When HfTiSe$_2$Te$_2$ in P$\bar{3}$m1, #164 is calculated with LDA, the heat of formation is -0.94 eV/atom.
We ran PBEsol on Mg$_2$CdZnS$_4$ in I$\bar{4}$2m, #121 and found that its heat of formation is -1.07 eV/atom.
When MgCu$_2$GeTe$_4$ in I$\bar{4}$2m, #121 is calculated with r²SCAN, the heat of formation is -0.34 eV/atom.
When SrHfF$_6$ in Fm$\bar{3}$m, #225 (initially in the Fm-3m phase) is calculated with PET-MAD-S 1.6+D3(BJ) (machine-learned potential), the heat of formation is -4.15 eV/atom.
When Hg$_2$Sn$_2$Bi$_3$As in C2, #5 is calculated with HSE06 (remark: doubtful: it includes the strain energy of another functional's geometry), the heat of formation is 0.05 eV/atom.
When Ga4SSe3Te2 in R3m is calculated with vdW-DF (remark: doubtful: it includes the strain energy of another functional's geometry), the heat of formation is -0.29 eV/atom.
When Ti$_2$RuMoN$_4$ in P$\bar{6}$m2, #187 is calculated with r²SCAN, the heat of formation is -0.81 eV/atom.
We ran mBEEF on SrMg$_5$ in P6/mmm, #191 and found that its heat of formation is 0.02 eV/atom.
When BaZnAgGe$_2$ in I$\bar{4}$m2, #119 is calculated with HSE06 (remark: doubtful: it includes the strain energy of another functional's geometry), the heat of formation is -0.39 eV/atom.
We ran r²SCAN on Ba$_2$Cd$_3$Ge in R$\bar{3}$m, #166 and found that its heat of formation is -0.37 eV/atom.
We ran PBEsol on Mg$_2$Sc$_3$TiC$_2$Sn$_2$ in Fmmm, #69 and found that its heat of formation is -0.57 eV/atom.
We ran r²SCAN on BaYAgS$_3$ in Cmcm, #63 and found that its heat of formation is -1.92 eV/atom.
We ran optB88-vdW on HfCuGe in P6$_3$/mmc, #194 and found that its heat of formation is -0.38 eV/atom.
When ZrPtSi$_2$ in R$\bar{3}$m, #166 is calculated with PBEsol, the heat of formation is -0.78 eV/atom.
We ran LDA on HfRh2Zn in Fm-3m and found that its heat of formation is -0.90 eV/atom.
When ZnSiN$_2$ in P3m1, #156 is calculated with MACE-MPA-0 (machine-learned potential), the heat of formation is -0.54 eV/atom.
We ran LDA on TiReSSe3 in P3m1 (remark: doubtful: it includes the strain energy of another functional's geometry) and found that its heat of formation is -0.66 eV/atom.
We ran PBEsol on HfZr$_3$N in Pm$\bar{3}$m, #221 and found that its heat of formation is -0.79 eV/atom.
When HfPb2GeO8 in Imm2 is calculated with r²SCAN, the heat of formation is -1.80 eV/atom.
We ran r2SCAN+SOC on ordered Sn$_{0.875}$Si$_{0.125}$ in R3m, #160 and found that its heat of formation is 0.07 eV/atom.
When MnFe$_2$Pb$_3$ in Cmmm, #65 is calculated with PET-OMat-S (machine-learned potential), the heat of formation is 0.32 eV/atom.
When MgTaRh2 in Fm-3m is calculated with r²SCAN, the heat of formation is -0.61 eV/atom.
When LiAlS$_2$ in I$\bar{4}$2d, #122 is calculated with PBEsol, the heat of formation is -1.29 eV/atom.
When Y$_2$ZnAl in P4/mmm, #123 is calculated with PBEsol, the heat of formation is -0.41 eV/atom.